orthorhombic AlTiSe₃ (Pnma) / DFT (r2SCAN) (remark: the magnetic order is undecided) / total magnetic moment per atom: 0.00 μ_B/atom
TaBO4 (Pmmn) / hybrid DFT (HSE06) / total magnetic moment per atom: 0.00 μ_B/atom
cubic SnS (P2₁3) / DFT-PBE / total magnetic moment per atom: 0.00 μ_B/atom
Mg2NiO3 (Immm) / r2SCAN+U / total magnetic moment per atom: 0.00 μ_B/atom